Simulation summary

Q: What does DFT-PBEsol give for CuW3Ti2 in C2 (at 3 GPa)?
A: The longest W–X distance (X = first-shell neighbor) is 2.918 Å and the change in cell volume is -1.374 %.

Task: estimate the revTPSS result for ZnNi2O4 in Fd-3m.
Answer: average DOS within approximately ±0.4 eV of the Fermi level 0.469 states/eV per atom, spin polarisation in the vicinity of the Fermi level 97.78 % and largest atomic spin magnetic moment 0.832 Bohr magnetons

Q: What does MACE-MPA-0+D3(BJ) (machine-learned potential) give for SnZn5S6 in P3m1?
A: The formation energy is -0.76 eV/atom.

Task: estimate the DFT-PBE result for MnPO4 in Cmcm (-2% biaxial strain in the (001) plane).
Answer: longest P–X distance (X = first-shell neighbor) 1.562 Å and out-of-plane strain ε_⊥ for the (001) orientation 1.594 %

Task: estimate the optB88-vdW result for Ni2PtCoSi4 in Pm (-0.8% uniaxial strain along [100]).
Answer: average DOS within approximately ±0.2 eV of the Fermi level 0.287 states/eV per atom

Q: What does RPBE give for Ti2Sr2Sb2OF2 in I4/mmm (+1.5% biaxial strain in the (001) plane)?
A: The average volume per atom is 21.2 Å^3/atom.

Q: What does DFT-PBEsol give for Nb3V2N5 in Amm2 (-1% biaxial strain in the (100) plane)?
A: The longest Nb–X distance (X = first-shell neighbor) is 2.177 Å and the out-of-plane strain ε_⊥ for the (100) orientation is 0.345 %.

Task: estimate the rVV10 result for SrSiP2 in P3m1.
Answer: formation energy -0.20 eV/atom

Q: What does MACE-MPA-0 (machine-learned potential) give for AlCuRuNb in Pmmm (remark: doubtful: it relaxed to a cell whose proportions differ from the given one's by over 8%)?
A: The formation energy is -0.24 eV/atom.

Task: estimate the WC result for rhombohedral CsGeBr3 in R3m.
Answer: calculated E_gap 1.49 eV

Q: What does DFT-PBEsol give for Ge2ZrSiO6 in P4/mmm?
A: The electron effective mass is 0.22 m_0.

Task: estimate the DFT-PBE result for WC-type NbN in P-6m2.
Answer: elastic modulus C33 762.2 GPa and elastic modulus C44 213.9 GPa